DFT results

Task: estimate the PBEsol result for Al1 Cs2 F4 H1 in P4/mmm.
Answer: elastic constant C44 17.02 GPa, Γ-point frequency of the computational cell's topmost phonon branch 1277 cm^-1, formation energy referenced to the P4/mmm phases of Cs2AlF5 and Cs2AlH5 20.18 meV/atom, ν_VRH 0.251, longitudinal sound velocity vl (polycrystalline) 3.457 km s⁻¹ and transverse acoustic velocity vT in polycrystalline form 1.993 km s⁻¹

Q: What does PET-OMat-S+D3(BJ) (machine-learned potential) give for Cs2HfBr4ClI in I4mm?
A: The elastic constant C44 is 7.90 GPa, the Γ-point frequency of the computational cell's topmost phonon branch is 284.6 cm^-1, the formation energy referenced to the I4mm phases of Cs2HfBr5I and Cs2HfCl5I is 2.143 meV/atom, the ν_VRH is 0.280, the longitudinal sound velocity vl (polycrystalline) is 2.041 km s⁻¹ and the transverse acoustic velocity vT in polycrystalline form is 1.129 km s⁻¹.

Task: estimate the SevenNet-l3i5 (machine-learned potential) result for As2 Ba1 Li4 in R-3m.
Answer: elastic constant C44 17.19 GPa, ν_VRH 0.179, longitudinal sound velocity vl (polycrystalline) 3.984 km s⁻¹, transverse acoustic velocity vT in polycrystalline form 2.492 km s⁻¹ and Debye temperature from elastic wave velocities 297.3 K

Q: What does PET-OMat-S+D3(BJ) (machine-learned potential) give for Ag1 In1 Mg2 Se4 in I-42m?
A: The elastic constant C44 is 18.82 GPa and the ν_VRH is 0.378.

Task: estimate the PET-OMat-S (machine-learned potential) result for Fe3 Hf4 Mn1 in P4/mmm.
Answer: elastic constant C44 59.27 GPa, ν_VRH 0.296, longitudinal sound velocity vl (polycrystalline) 4.639 km s⁻¹, transverse acoustic velocity vT in polycrystalline form 2.495 km s⁻¹ and Debye temperature from elastic wave velocities 333.1 K

Q: What does PET-OMat-S (machine-learned potential) give for SrNiCu2 in R3m?
A: The elastic constant C44 is 12.97 GPa, the ν_VRH is 0.308, the longitudinal sound velocity vl (polycrystalline) is 4.032 km s⁻¹, the transverse acoustic velocity vT in polycrystalline form is 2.125 km s⁻¹ and the Debye temperature from elastic wave velocities is 263.0 K.

Q: What does SevenNet-l3i5 (machine-learned potential) give for Ac1 Bi2 Li2 Rb1 in C2/m?
A: The elastic constant C44 is 5.25 GPa, the ν_VRH is 0.334, the longitudinal sound velocity vl (polycrystalline) is 1.871 km s⁻¹, the transverse acoustic velocity vT in polycrystalline form is 0.934 km s⁻¹ and the Debye temperature from elastic wave velocities is 94.73 K.

Q: What does PET-OMAD-S (machine-learned potential) give for Ga2 Se4 Te1 in I4/m?
A: The elastic constant C44 is 22.71 GPa, the Γ-point frequency of the computational cell's topmost phonon branch is 275.0 cm^-1, the ν_VRH is 0.136, the longitudinal sound velocity vl (polycrystalline) is 3.148 km s⁻¹, the transverse acoustic velocity vT in polycrystalline form is 2.043 km s⁻¹ and the Debye temperature from elastic wave velocities is 227.7 K.